Computed values

compound; symmetry; case; functional; WF [eV]
FePtNi2; I-4m2; (100) surface, 7.3 Å film; hybrid DFT (HSE06); 4.56
IrAgGe2(100); Pmn2_1; 5.5 Å thick film; DFT (r2SCAN); 4.39
Ca2NiCuSn4(010); Amm2; 6.5 Å thick film; BEEF-vdW; 3.96
ScNiSn; -; (100)-oriented slab, approx. thickness 10 Å, Si instead of the outermost Sn; hybrid DFT (HSE06); 4.36